## SnSr3S4 (R-3m)
DFT-r2SCAN results
formation energy per atom: -1.92 eV/atom

## Ga2MgSi2As4 (C2/m)
r²SCAN+rVV10 results
bulk elastic modulus: 55 GPa